First-principles data

Ca2Pt3AlSi4 [P-4m2, No. 115] was studied in DFT-r2SCAN, where its mean Bader basin volume V_Bader of Ca equals 12.9 Å^3, its mean Bader basin volume V_Bader of Pt equals 26.2 Å^3, its mean Bader basin volume V_Bader of Al equals 7.6 Å^3 and its mean Bader basin volume V_Bader of Si equals 15.7 Å^3.
Within r2SCAN+U, K2V(CO3)(PO4) [P21/m, No. 11] is found to have a mean Bader basin volume V_Bader of K of 19.0 Å^3, a mean Bader basin volume V_Bader of V of 8.5 Å^3, a mean Bader basin volume V_Bader of C of 3.4 Å^3, a mean Bader basin volume V_Bader of P of 2.9 Å^3 and a mean Bader basin volume V_Bader of O of 16.2 Å^3.
Zr4Al11Si [Pmmm, No. 47] was studied in DFT-r2SCAN, where its mean Bader basin volume V_Bader of Zr equals 16.2 Å^3, its mean Bader basin volume V_Bader of Al equals 16.8 Å^3 and its mean Bader basin volume V_Bader of Si equals 22.6 Å^3.
Within DFT-r2SCAN, Rb2(O2)F2 [P21/c, No. 14] is found to have a mean Bader basin volume V_Bader of Rb of 26.7 Å^3, a mean Bader basin volume V_Bader of O of 17.2 Å^3 and a mean Bader basin volume V_Bader of F of 18.9 Å^3.
Within DFT-r2SCAN, Zr3CSb [Cmcm, No. 63] is found to have a mean Bader basin volume V_Bader of Zr of 16.0 Å^3, a mean Bader basin volume V_Bader of C of 15.5 Å^3 and a mean Bader basin volume V_Bader of Sb of 30.6 Å^3.
Within r2SCAN+rVV10, Sb4Te2Se [R-3m, No. 166] is found to have a mean Bader basin volume V_Bader of Sb of 28.3 Å^3, a mean Bader basin volume V_Bader of Te of 38.0 Å^3 and a mean Bader basin volume V_Bader of Se of 28.0 Å^3.
Within DFT-r2SCAN, Tl2PbCr2O8 [R-3m, No. 166] is found to have a mean Bader basin volume V_Bader of Tl of 25.5 Å^3, a mean Bader basin volume V_Bader of Pb of 20.8 Å^3, a mean Bader basin volume V_Bader of Cr of 7.1 Å^3 and a mean Bader basin volume V_Bader of O of 15.1 Å^3.
Within DFT-r2SCAN, Hf6MoPt [I4/mmm] is found to have a mean Bader basin volume V_Bader of Hf of 19.0 Å^3, a mean Bader basin volume V_Bader of Mo of 21.3 Å^3 and a mean Bader basin volume V_Bader of Pt of 25.3 Å^3.
Within r2SCAN+rVV10, C19H18N2O [Cc, No. 9] is found to have a mean Bader basin volume V_Bader of C of 10.5 Å^3, a mean Bader basin volume V_Bader of H of 6.1 Å^3, a mean Bader basin volume V_Bader of O of 16.5 Å^3 and a mean Bader basin volume V_Bader of N of 12.9 Å^3.
C10H15LiO2S [P-1, No. 2] was studied in r2SCAN+rVV10, where its mean Bader basin volume V_Bader of Li equals 3.2 Å^3, its mean Bader basin volume V_Bader of H equals 6.9 Å^3, its mean Bader basin volume V_Bader of C equals 10.0 Å^3, its mean Bader basin volume V_Bader of O equals 13.5 Å^3 and its mean Bader basin volume V_Bader of S equals 25.9 Å^3.
Cr3MnRh12 [P4/mmm, No. 123] was studied in DFT-r2SCAN, where its mean Bader basin volume V_Bader of Cr equals 9.6 Å^3, its mean Bader basin volume V_Bader of Mn equals 9.9 Å^3 and its mean Bader basin volume V_Bader of Rh equals 14.9 Å^3.
YNiF5 [C2/c, No. 15] was studied in r2SCAN+U, where its mean Bader basin volume V_Bader of Y equals 12.2 Å^3, its mean Bader basin volume V_Bader of Ni equals 8.9 Å^3 and its mean Bader basin volume V_Bader of F equals 15.6 Å^3.